corundum (alumina), Rh_i defect, total magnetization (μB): 2 for q = +1, 1 for q = 0; r²SCAN + one-dimensional multiphonon theory with HSE06 coupling (remark: from an extrapolated curve; other routes probably dominate; near or past the s-wave limit, so it only shows fast capture; such values missed their lab check badly, and real capture can be far faster); direct multiphonon electron capture cross-section at room temperature, charge state +1 4.3e-13 cm²
baddeleyite-type hafnium oxide, W_Hf defect, total magnetization (μB): 1 for q = +1, 2 for q = 0; r²SCAN + one-dimensional multiphonon theory with HSE06 coupling (remark: the host also self-traps holes; from an extrapolated curve; other routes probably dominate; such values missed their lab check badly, and real capture can be far faster); σp (direct multiphonon, 300 K, q = 0) 5.7e-24 cm²